Simulation summary

TiInO3 in R3c / PW91 / average DOS within approximately ±0.4 eV of the Fermi level 0.499 states/eV per atom / spin polarization around the Fermi energy 49.84 % / highest spin magnetic moment among all atomic sites 0.462 μ_B
NaLiTaNbO6 in #146 / SevenNet-0 (machine-learned potential) / isotropic shear modulus μ (Hill approximation) 31.53 GPa / modulus of elasticity (Hill average) 82.15 GPa / single-crystal elastic constant C11 168.1 GPa / single-crystal elastic constant C12 84.32 GPa / single-crystal elastic constant C13 23.44 GPa / single-crystal elastic constant C33 86.88 GPa
Fe3Co4In in #47 / GGA-PBEsol / density 9.006 g/cm3 / mean nearest-neighbor separation 2.430 Å / lattice parameter a 2.906 Å / length of lattice vector b 4.067 Å / c lattice constant 8.081 Å / average bond length from Co to its 8 closest atoms 2.495 Å
Hf4TaC5 in #87, neutral vacant C site (Va(C)) (next to 5 Hf and 1 Ta), relative to the pure elements, supercell of 30 atoms / MACE-MPA-0 (machine-learned potential) / formation energy 1.4 eV
Pb2ZrTiO6 in #25 / GGA-PBE / enthalpy of formation -2.4 eV/atom
alpha-GeTe, Au on the Ge site (Au(Ge)), (0001)-oriented, in-plane biaxial strain of -1.5%, 1 of 16 sites doped / rSCAN / calculated HOMO-LUMO gap 0.000 eV
Ni6GaSi in P4/mmm, Cu substituting for Ni (next to 4 Ga and 8 Ni), 1 in 24 / GGA-PBEsol / net magnetic moment of the simulation cell (spin only) 1.577 μ_B / highest spin magnetic moment among all atomic sites 0.093 μ_B
PtPd2 in P-3m1 / GGA-PBE / lattice parameter a 2.785 Å / c lattice constant 13.74 Å
GaAs, thin (10-10)-oriented layer, thickness ~10 Å, Sb replacing the outermost As atoms / DFT-LDA / mean nearest-neighbor separation 2.443 Å / geometric thickness (center to center of the outermost atoms) 9.012 Å / distance from a substituted site to the nearest host atom in the film 2.530 Å
In2GaAl2As5 in #160 / GGA-PBEsol / lowest zone-centre optic mode frequency (negative when imaginary) 35.64 cm^-1
(11-20) InAlPAs surface in #160, film 6.2 angstroms in thickness / HSE06@PBE / calculated band gap 1.1 eV
sulvanite-type Cu3TaSe4 / DFT-LDA (remark: doubtful: it includes the strain energy of another functional's geometry) / enthalpy of formation -0.3 eV/atom
InGaAl3As5 in Imm2, (100) surface, 4.1 Å film / GGA-PBEsol / mean nearest-neighbor separation 2.423 Å / slab thickness between the outermost nuclei 3.025 Å / closest atom–atom distance 2.393 Å
LaPt5 in #191, Ba on the La site (Ba(La)), 25% Ba-doped / GGA-PBEsol / average DOS within approximately ±0.4 eV of the Fermi level 0.655 states/eV per atom
TiNbAl6 in #12, Ga on the Al site (Ga(Al)) (next to 8 Al, 1 Nb and 3 Ti), site fraction 1/18 / GGA-PBE (remark: doubtful: it includes the strain energy of another functional's geometry) / ΔE_sub 0.1 eV
(100) ZrPtSi2 surface in #31, film 4.1 angstroms in thickness / PW91 / WF 4.4 eV
(11-20) Hg4ZnS5 surface in #160, film 8.3 angstroms in thickness / DFT-LDA / calculated band gap 0.9 eV
HfSiS in P4/nmm / GGA-PBE / highest Γ-point phonon frequency of the simulation cell 413.8 cm^-1
(10-11) CaMg2Sb2 surface in #164, film 14.2 angstroms in thickness / r²SCAN / mean nearest-neighbor separation 2.874 Å / slab thickness between the outermost nuclei 13.92 Å / closest atom–atom distance 2.741 Å
(11-20) GaAlP2 surface in #160, film 7.8 angstroms in thickness / HSE06@PBE / ionisation energy 6.0 eV
GaAl2PAs2 in Imm2, (010) surface, 18.0 Å film / GLLB-SC / calculated minimum direct energy gap 2.540 eV
CrRuCuIn in P4mm, (110) surface, 4.5 Å film / GGA-PBEsol (remark: not the ground state; doubtful: the cells may differ in a second way, such as a distortion that only some of them made, so their differences needn't come from the stated change) / mean nearest-neighbor separation 2.448 Å / slab thickness between the outermost nuclei 3.050 Å / closest atom–atom distance 2.254 Å
(001) fcc Ni surface, film 8.8 angstroms in thickness / GGA-PBE / calculated band gap 0.0 eV; vs experiment: bulk Ni (Fm-3m): band gap = 0 eV (a metal, no gap)
(100) Ga4AlP2As3 surface in #119, film 5.9 angstroms in thickness / GGA-PBEsol / surface energy per unit area 0.8 J/m²